Calculated properties

When a vacancy on the N sublattice neighboring a P-on-N substitution in GaN (charge 0, spin 1/2, about Cs symmetry, nucleus: Ga with 2 N at 1.96 Å, 1 P at 2.26 Å and 1 Ga at 2.65 Å, 3.15 Å from the atom with the most spin) is calculated with HSE06, the ⁶⁹Ga quadrupolar coupling constant C_Q is 14.6 MHz, the η_Q is 0.03, the spin density integrated over the atom's Voronoi cell is 0.142 electrons, the N_s↑ − N_s↓ in the atom's PAW sphere is 0.050 electrons, the integrated p spin density inside the atomic PAW sphere is 0.049 electrons and the d-orbital spin population in the atom's PAW sphere is 0.007 electrons.